Computed values

At the HSE06 on r2SCAN geometries level, an H atom (of a hydroxyl; nearest O at 0.979 and 1.97 Å; its O has Zn at 1.96 Å (which has 4 O), Zn at 2.00 Å (4 O), Zn at 2.21 Å (4 O)) at interstitial H (charge +1; as a hydroxyl; nearest metals Zn at 2.4 Å, Zn at 2.4 Å, Zn at 2.6 Å, Ga at 2.8 Å and Zn at 2.8 Å) in a-In–Ga–Zn–O with cation ratio In:Ga:Zn = 1:3:6 (remark: such values missed their lab check, which had only other elements; a learned potential made the glass; includes a lasting rearrangement of the glass) shows a C_Q (e²qQ/h) of ²H of 0.257 MHz and an EFG asymmetry parameter η of 0.05. At the HSE06 on r2SCAN geometries level, an H atom (neighbours Zn at 1.65 Å (which has 3 O), Zn at 1.70 Å (3 O), Zn at 2.09 Å (2 O); nearest O at 2.63 and 2.64 Å) at an O vacancy holding one H (charge -1; as H on metal; the missing O was bonded to 4 Zn; nearest metals Zn at 1.6 Å, Zn at 1.8 Å, Zn at 2.1 Å, Zn at 2.3 Å and Zn at 3.1 Å) in amorphous Ga-Zn-O with Ga:Zn = 1:5 (remark: such values missed their lab check, which had only other elements; a learned potential made the glass; it may ionize in a larger cell; metals trap two of the electrons, and in HSE06 such forms are almost never as stable as charge +1) shows a C_Q (e²qQ/h) of ²H of 0.051 MHz and an EFG asymmetry parameter η of 0.88. At the LAK on r2SCAN geometries level, an H atom (neighbours Zn at 1.59 Å (which has 3 O), Zn at 1.88 Å (3 O), In at 2.17 Å (5 O); nearest O at 2.43 and 2.53 Å) at interstitial H (charge -1; as H on metal; nearest metals Zn at 1.6 Å, Zn at 1.9 Å, In at 2.2 Å, Zn at 3.0 Å and In at 3.4 Å) in amorphous In-Zn-O with In:Zn = 1:2 (remark: such values missed their lab check, which had only other elements; a learned potential made the glass; usually not the lowest form at this charge; the sign means little, as η is near 1) shows a C_Q (e²qQ/h) of ²H of -0.050 MHz and an EFG asymmetry parameter η of 0.89. At the r2SCAN level, an H atom (neighbours Ga at 1.61 Å (which has 3 O), Zn at 1.87 Å (3 O); nearest O at 2.77 and 2.78 Å) at an O vacancy holding two H (charge 0; as two H on metals; the missing O was bonded to 1 Ga and 2 Zn; nearest metals Ga at 1.9 Å, Zn at 1.9 Å, Zn at 2.1 Å, Zn at 3.1 Å and Ga at 3.3 Å) in a-In–Ga–Zn–O with cation ratio In:Ga:Zn = 1:1:2 (remark: such values missed their lab check, which had only other elements; a learned potential made the glass) shows a C_Q (e²qQ/h) of ²H of 0.075 MHz and an EFG asymmetry parameter η of 0.14. At the HSE06 on r2SCAN geometries level, an H atom (neighbours In at 1.78 Å (which has 4 O); nearest O at 2.85 and 2.88 Å) at an O vacancy holding one H (charge -1; as H on metal; the missing O was bonded to 2 In and 2 Ga; nearest metals Ga at 2.3 Å, In at 2.3 Å, Ga at 2.5 Å, In at 2.7 Å and Ga at 2.8 Å) in amorphous In-Ga-O with In:Ga = 1:1 (remark: such values missed their lab check, which had only other elements; a learned potential made the glass; it may ionize in a larger cell; metals trap two of the electrons, and in HSE06 such forms are almost never as stable as charge +1) shows a C_Q (e²qQ/h) of ²H of 0.055 MHz and an EFG asymmetry parameter η of 0.07. At the HSE06 on r2SCAN geometries level, an H atom (neighbours In at 1.79 Å (which has 4 O); nearest O at 2.47 and 2.52 Å) at an O vacancy with one H 2.7 Å away (charge -1; as H on metal; the missing O was bonded to 2 In and 2 Zn; the metals nearest to the vacant site are In at 1.7 Å, Zn at 1.9 Å, In at 2.0 Å, Zn at 2.7 Å and Ga at 3.6 Å) in a-In–Ga–Zn–O with cation ratio In:Ga:Zn = 5:1:6 (remark: such values missed their lab check, which had only other elements; a learned potential made the glass; it may ionize in a larger cell; metals trap two of the electrons, and in HSE06 such forms are almost never as stable as charge +1) shows a C_Q (e²qQ/h) of ²H of 0.044 MHz and an EFG asymmetry parameter η of 0.13. At the HSE06 on r2SCAN geometries level, an H atom (neighbours Zn at 1.66 Å (which has 3 O), In at 2.03 Å (5 O), In at 2.20 Å (5 O); nearest O at 2.76 and 2.79 Å) at an O vacancy holding one H (charge +1; as H on metal; the missing O was bonded to 2 In and 2 Zn; nearest metals Zn at 1.8 Å, In at 2.2 Å, In at 2.2 Å, Zn at 2.9 Å and Zn at 3.5 Å) in a-In–Ga–Zn–O with cation ratio In:Ga:Zn = 5:1:3 (remark: such values missed their lab check, which had only other elements; a learned potential made the glass) shows a C_Q (e²qQ/h) of ²H of 0.052 MHz and an EFG asymmetry parameter η of 0.66. At the LAK on r2SCAN geometries level, an H atom (neighbours Zn at 1.70 Å (which has 3 O), Zn at 1.81 Å (3 O), In at 2.17 Å (5 O); nearest O at 2.57 and 2.86 Å) at an O vacancy holding one H (charge -1; as H on metal; the missing O was bonded to 2 In and 2 Zn; nearest metals Zn at 1.8 Å, Zn at 1.9 Å, In at 2.1 Å, In at 2.6 Å and Zn at 3.7 Å) in amorphous In-Ga-Zn oxide (In:Ga:Zn = 3:1:1) (remark: such values missed their lab check, which had only other elements; a learned potential made the glass; it may ionize in a larger cell; metals trap two of the electrons, and in HSE06 such forms are almost never as stable as charge +1) shows a C_Q (e²qQ/h) of ²H of 0.047 MHz and an EFG asymmetry parameter η of 0.85. At the HSE06 on r2SCAN geometries level, an H atom (neighbours Ga at 1.54 Å (which has 3 O); nearest O at 2.66 and 2.69 Å; H at 2.20 Å) at an O vacancy holding two H (charge 0; as two H on metals; the missing O was bonded to 2 Ga and 1 Zn; nearest metals Ga at 1.8 Å, Ga at 2.1 Å, Zn at 2.1 Å, Ga at 3.5 Å and Zn at 3.7 Å) in amorphous Ga-Zn oxide (Ga:Zn = 1:1) (remark: such values missed their lab check, which had only other elements; a learned potential made the glass) shows a C_Q (e²qQ/h) of ²H of 0.079 MHz and an EFG asymmetry parameter η of 0.06. According to HSE06 on r2SCAN geometries, an H atom (neighbours In at 1.83 Å (which has 5 O), In at 2.08 Å (5 O); nearest O at 2.53 and 2.79 Å) at an O vacancy holding two H (charge 0; as two H on metals; the missing O was bonded to 2 Ga and 1 Zn; nearest metals Ga at 1.6 Å, Ga at 2.1 Å, Zn at 2.1 Å, Ga at 3.2 Å and In at 3.5 Å) in a-In–Ga–Zn–O with cation ratio In:Ga:Zn = 10:1:1 (remark: such values missed their lab check, which had only other elements; a learned potential made the glass; includes a lasting rearrangement of the glass) has a C_Q (e²qQ/h) of ²H of 0.064 MHz and an EFG asymmetry parameter η of 0.10. According to HSE06 on r2SCAN geometries, an H atom (neighbours Ga at 1.55 Å (which has 3 O); nearest O at 2.48 and 2.55 Å) at an O vacancy holding one H (charge -1; as H on metal; the missing O was bonded to 1 In and 2 Ga; nearest metals Ga at 1.6 Å, In at 1.7 Å, Ga at 2.1 Å, In at 3.5 Å and In at 3.6 Å) in a-In–Ga–Zn–O with cation ratio In:Ga:Zn = 4:1:1 (remark: such values missed their lab check, which had only other elements; a learned potential made the glass; it may ionize in a larger cell; metals trap two of the electrons, and in HSE06 such forms are almost never as stable as charge +1) has a C_Q (e²qQ/h) of ²H of 0.078 MHz and an EFG asymmetry parameter η of 0.04. At the HSE06 on r2SCAN geometries level, an H atom (of a hydroxyl; nearest O at 1.011 and 1.63 Å; its O has Zn at 1.95 Å (which has 4 O), Zn at 2.07 Å (4 O), Zn at 2.17 Å (4 O)) at interstitial H (charge +1; as a hydroxyl; nearest metals Zn at 2.3 Å, Zn at 2.4 Å, Zn at 2.8 Å, Zn at 2.8 Å and Zn at 2.8 Å) in amorphous In-Zn-O with In:Zn = 1:5 (remark: such values missed their lab check, which had only other elements; a learned potential made the glass) shows a C_Q (e²qQ/h) of ²H of 0.169 MHz and an EFG asymmetry parameter η of 0.10. According to HSE06 on r2SCAN geometries, an H atom (of a hydroxyl; nearest O at 0.974 and 2.15 Å; its O has Zn at 2.05 Å (which has 4 O), In at 2.23 Å (6 O), In at 2.27 Å (4 O)) at interstitial H (charge -1; as a hydroxyl; nearest metals In at 2.6 Å, Zn at 2.7 Å, In at 2.7 Å, Zn at 2.9 Å and Zn at 2.9 Å) in amorphous In-Zn-O with In:Zn = 1:3 (remark: such values missed their lab check, which had only other elements; a learned potential made the glass; it may ionize in a larger cell; metals trap two of the electrons, and in HSE06 such forms are almost never as stable as charge +1; includes a lasting rearrangement of the glass) has a C_Q (e²qQ/h) of ²H of 0.276 MHz and an EFG asymmetry parameter η of 0.02. At the LAK on r2SCAN geometries level, an H atom (neighbours In at 1.95 Å (which has 5 O), In at 1.97 Å (5 O); nearest O at 2.59 and 2.67 Å) at an O vacancy holding one H (charge +1; as H on metal; the missing O was bonded to 4 In; nearest metals In at 2.2 Å, In at 2.2 Å, In at 2.5 Å, In at 2.6 Å and Ga at 3.6 Å) in amorphous In-Ga-O with In:Ga = 2:1 (remark: such values missed their lab check, which had only other elements; a learned potential made the glass) shows a C_Q (e²qQ/h) of ²H of -0.033 MHz and an EFG asymmetry parameter η of 0.85. At the HSE06 on r2SCAN geometries level, an H atom (neighbours Ga at 1.55 Å (which has 3 O); nearest O at 2.48 and 2.69 Å) at an O vacancy holding two H (charge 0; as two H on metals; the missing O was bonded to 3 Ga; nearest metals Ga at 1.9 Å, Ga at 2.3 Å, Ga at 2.7 Å, Ga at 3.0 Å and Ga at 3.3 Å) in amorphous In-Ga-O with In:Ga = 1:2 (remark: such values missed their lab check, which had only other elements; a learned potential made the glass; includes a lasting rearrangement of the glass) shows a C_Q (e²qQ/h) of ²H of 0.080 MHz and an EFG asymmetry parameter η of 0.06. According to LAK on r2SCAN geometries, an H atom (neighbours Ga at 1.74 Å (which has 4 O), In at 1.92 Å (5 O); nearest O at 2.59 and 2.65 Å) at an O vacancy holding one H (charge +1; as H on metal; the missing O was bonded to 2 In and 2 Ga; nearest metals In at 2.1 Å, Ga at 2.2 Å, Ga at 2.4 Å, In at 2.5 Å and Zn at 2.9 Å) in amorphous In-Ga-Zn oxide (In:Ga:Zn = 2:3:1) (remark: such values missed their lab check, which had only other elements; a learned potential made the glass) has a C_Q (e²qQ/h) of ²H of 0.049 MHz and an EFG asymmetry parameter η of 0.53. At the r2SCAN level, an H atom (of a hydroxyl; nearest O at 1.062 and 1.41 Å; its O has Ga at 1.85 Å (which has 4 O), Ga at 1.87 Å (5 O)) at interstitial H (charge -1; as a hydroxyl; nearest metals Ga at 2.3 Å, Ga at 2.5 Å, Ga at 2.5 Å, Ga at 2.9 Å and In at 3.3 Å) in a-In–Ga–Zn–O with cation ratio In:Ga:Zn = 1:4:1 (remark: such values missed their lab check, which had only other elements; a learned potential made the glass; metals trap two of the electrons, and in HSE06 such forms are almost never as stable as charge +1; includes a lasting rearrangement of the glass) shows a C_Q (e²qQ/h) of ²H of 0.089 MHz and an EFG asymmetry parameter η of 0.26. At the r2SCAN level, an H atom (neighbours In at 1.92 Å (which has 6 O), In at 1.93 Å (5 O); nearest O at 2.41 and 2.60 Å) at an O vacancy with one H 3.8 Å away (charge -1; as H on metal; the missing O was bonded to 3 In; the metals nearest to the vacant site are In at 1.8 Å, In at 1.9 Å, In at 2.2 Å, In at 3.5 Å and In at 3.5 Å) in amorphous In2O3 (remark: such values missed their lab check, which had only other elements; a learned potential made the glass; it may ionize in a larger cell; metals trap two of the electrons, and in HSE06 such forms are almost never as stable as charge +1) shows a C_Q (e²qQ/h) of ²H of 0.043 MHz and an EFG asymmetry parameter η of 0.45. According to r2SCAN, an H atom (neighbours In at 1.75 Å (which has 4 O), In at 2.29 Å (5 O); nearest O at 2.56 and 2.57 Å) at an O vacancy holding one H (charge -1; as H on metal; the missing O was bonded to 2 In and 1 Ga; nearest metals Zn at 1.6 Å, Ga at 1.7 Å, In at 2.3 Å, In at 2.5 Å and In at 3.7 Å) in a-In–Ga–Zn–O with cation ratio In:Ga:Zn = 1:2:1 (remark: such values missed their lab check, which had only other elements; a learned potential made the glass; metals trap two of the electrons, and in HSE06 such forms are almost never as stable as charge +1) has a C_Q (e²qQ/h) of ²H of 0.053 MHz and an EFG asymmetry parameter η of 0.29. At the r2SCAN level, an H atom (neighbours In at 1.82 Å (which has 5 O), In at 1.94 Å (5 O); nearest O at 2.36 and 2.54 Å) at interstitial H (charge -1; as H on metal; nearest metals In at 1.8 Å, In at 1.9 Å, Ga at 2.8 Å, In at 3.1 Å and In at 3.4 Å) in amorphous In-Ga oxide (In:Ga = 3:1) (remark: such values missed their lab check, which had only other elements; a learned potential made the glass; usually not the lowest form at this charge) shows a C_Q (e²qQ/h) of ²H of 0.076 MHz and an EFG asymmetry parameter η of 0.06. According to r2SCAN, an H atom (of a hydroxyl; nearest O at 0.997 and 1.61 Å; its O has Ga at 2.02 Å (which has 3 O), Zn at 2.03 Å (5 O), Ga at 2.12 Å (5 O)) at interstitial H (charge -1; as a hydroxyl; nearest metals Ga at 2.5 Å, Zn at 2.5 Å, Zn at 2.6 Å, Ga at 2.7 Å and In at 2.9 Å) in amorphous In-Ga-Zn oxide (In:Ga:Zn = 1:3:2) (remark: such values missed their lab check, which had only other elements; a learned potential made the glass; metals trap two of the electrons, and in HSE06 such forms are almost never as stable as charge +1; includes a lasting rearrangement of the glass) has a C_Q (e²qQ/h) of ²H of 0.195 MHz and an EFG asymmetry parameter η of 0.02. According to r2SCAN, an H atom (neighbours Ga at 1.62 Å (which has 4 O), Ga at 1.89 Å (4 O); nearest O at 2.48 and 2.63 Å) at an O vacancy with one H 3.2 Å away (charge -1; as H on metal; the missing O was bonded to 3 Ga; the metals nearest to the vacant site are Ga at 1.6 Å, In at 1.8 Å, Ga at 2.1 Å, Ga at 3.1 Å and Ga at 3.4 Å) in amorphous In-Ga-O with In:Ga = 1:5 (remark: such values missed their lab check, which had only other elements; a learned potential made the glass; metals trap two of the electrons, and in HSE06 such forms are almost never as stable as charge +1) has a C_Q (e²qQ/h) of ²H of 0.090 MHz and an EFG asymmetry parameter η of 0.04.